Calculated properties

Compound	Space group	System	Functional	Remark	Average in-plane true stress at 20% biaxial strain [GPa]	Average in-plane true stress at 22% biaxial strain [GPa]	Average in-plane true stress at 24% biaxial strain [GPa]	Average in-plane true stress at 26% biaxial strain [GPa]	Average in-plane true stress at 28% biaxial strain [GPa]	Average in-plane true stress at 30% biaxial strain [GPa]
cubic NiAl intermetallic	Pm-3m, cubic	stretched equally in all directions within (100), thickness unconstrained	GGA-PBEsol	past the first instability in r2SCAN	28.7	29.4	29.7	29.6	29.3	28.8